r²SCAN+rVV10 run on BaAg2Sb2 (space group I4/mmm) finished: formation energy per atom = -0.55 eV per atom
DFT (r2SCAN) run on IrPdB (space group Fdd2) finished: formation energy per atom = -0.31 eV per atom
DFT (r2SCAN) run on Cr4CP2 (space group P-62m) finished: formation energy per atom = -0.32 eV per atom
r²SCAN+rVV10 run on LaTh3As4 (space group Cmmm) finished: formation energy per atom = -1.67 eV per atom
r²SCAN+rVV10 run on Cs2ReI2Br4 (space group I4/mmm) finished: formation energy per atom = -1.14 eV per atom
r²SCAN+U run on K2FeGeO4 (space group I-4) finished: formation energy per atom = -1.89 eV per atom
DFT (r2SCAN) run on PdZn2Al (space group P63/mmc) finished: formation energy per atom = -0.41 eV per atom
DFT (r2SCAN) run on TlYBeF6 (space group P21/m) finished: formation energy per atom = -3.63 eV per atom
DFT (r2SCAN) run on HfTa5Mo6 (space group Immm) finished: formation energy per atom = -0.15 eV per atom
DFT (r2SCAN) run on Ti2TaIn (space group P4/mmm) finished: formation energy per atom = -0.18 eV per atom
DFT (r2SCAN) run on CaY5In6 (space group Immm) finished: formation energy per atom = -0.60 eV per atom
r²SCAN+rVV10 run on RbK3Na2Br6 (space group C2/m) finished: formation energy per atom = -1.89 eV per atom
DFT (r2SCAN) run on Mg2Rh3In3 (space group Immm) finished: formation energy per atom = -0.43 eV per atom
DFT (r2SCAN) run on BaAuSn2Ge (space group I4mm) finished: formation energy per atom = -0.52 eV per atom
DFT (r2SCAN) run on Nb6MnRu5 (space group Immm) finished: formation energy per atom = -0.20 eV per atom
DFT (r2SCAN) run on Zr6IrCu5 (space group Cmmm) finished: formation energy per atom = -0.27 eV per atom
DFT (r2SCAN) run on Y3Zr3CuTe2 (space group P-62m) finished: formation energy per atom = -0.70 eV per atom
DFT (r2SCAN) run on MgPtIn2 (space group Cmcm) finished: formation energy per atom = -0.54 eV per atom
DFT (r2SCAN) run on TlEuMnS3 (space group P21/m) finished: formation energy per atom = -1.32 eV per atom
r²SCAN+rVV10 run on SrGa2UCl8 (space group P2/m) finished: formation energy per atom = -1.84 eV per atom
DFT (r2SCAN) run on ZrTaMn4 (space group R3m) finished: formation energy per atom = -0.06 eV per atom
DFT (r2SCAN) run on Y6Co2Sn (space group Immm) finished: formation energy per atom = -0.28 eV per atom
DFT (r2SCAN) run on AgCuRuO4 (space group Imma) finished: formation energy per atom = -0.77 eV per atom
r²SCAN+rVV10 run on Tl3LaSb2Te6 (space group C2/m) finished: formation energy per atom = -0.59 eV per atom